non-crystalline InGaZnO₄ formed by cooling at 270 kelvin per picosecond, H atom (neighbours Zn at 1.75 Å (which has 3 O), Zn at 1.78 Å (3 O), Ga at 2.05 Å (3 O); nearest O at 2.48 and 2.53 Å; H at 2.20 Å) at an O vacancy holding two H (charge 0; as two H on metals; the missing O was bonded to 1 In, 1 Ga and 2 Zn; nearest metals Ga at 1.8 Å, Zn at 2.0 Å, In at 2.2 Å, Zn at 2.3 Å and In at 3.6 Å) / r2SCAN (remark: such values missed their lab check, which had only other elements; a learned potential made the glass) / ²H C_Q: -0.037 MHz / η (EFG): 0.24